crystal & symmetry & theory & ρ(300 K) for 8 nm × 8 nm wire [μΩ cm] \\
\hline
HfZr3Sb2 & P-4m2 & PBEsol & 39.2 \\
HfZrB2O & R3m & PBEsol & 25.5 \\
Li$_{3}$In & P4/mmm & PBEsol & 20.4 \\
TiNb$_{2}$B$_{2}$ & P4/mbm & PBEsol & 30.0 \\
LaRh2Ge2 & I4/mmm & PBEsol & 22.7 \\
YIr$_{2}$Ge$_{2}$ & I4/mmm & PBEsol & 24.4 \\
CsPt$_{4}$P$_{2}$ & Cmmm & PBEsol & 45.9 \\
KSrCu$_{2}$P$_{2}$ & P$\bar{3}$m1 & PBEsol & 20.8 \\
CeMg2Si2-type BaPd$_{2}$As$_{2}$ & - & PBEsol & 48.8 \\
HfNbMo$_{4}$ & P4/mmm & PBEsol & 13.9 \\
Zr$_{3}$N & P6$_{3}$22 & PBEsol & 66.4 \\
CsCl-type NiBe & - & PBEsol & 18.7 \\
ordered Mg$_{0.5}$Zn$_{0.5}$Pd & P4/mmm & PBEsol & 12.8 \\
LaRu$_{2}$Ge$_{2}$ & I4/mmm & PBEsol & 18.8 \\
LuGaAl$_{2}$ & P4/mmm & PBEsol & 22.6 \\
AgAu & P4/nmm & PBEsol & 10.3 \\
Ac$_{2}$Al$_{2}$I & P6$_{3}$/mmc & PBEsol & 41.0 \\
Li2NiH4 & I4/mmm & PBEsol & 10.6 \\
CaPb & P4/mmm & PBEsol & 17.8 \\
ZrGeAs & P4/nmm & PBEsol & 30.0 \\
Nb$_{3}$GaC$_{2}$ & R3m & PBEsol & 64.1 \\
KCu$_{2}$S$_{2}$ & I4/mmm & PBEsol & 49.4 \\
SrSnAs & P4/nmm & PBEsol & 59.6 \\
Sc$_{2}$MoC$_{2}$N & P6$_{3}$/mmc & PBEsol & 122.6 \\